{"formula": "hexagonal BaCaOTe", "sg": "P6₃mc, No. 186", "xc": "DFT (LDA)", "calculated bandgap energy [eV]": 2.17}
{"formula": "monoclinic RaS₂", "sg": "C2/c, No. 15", "case": "+1.6% biaxial strain in the (001) plane, other dimensions held", "xc": "HISS", "calculated bandgap energy [eV]": 3.46}
{"formula": "tetragonal Mo₂WAl", "sg": "P4/mmm, No. 123", "case": "on the lattice of Ti2WAl", "xc": "MS2", "calculated bandgap energy [eV]": 0.00}
{"formula": "cubic Ba₂InBiO₆", "sg": "Fm3̄m, No. 225", "xc": "B1WC", "calculated bandgap energy [eV]": 1.05}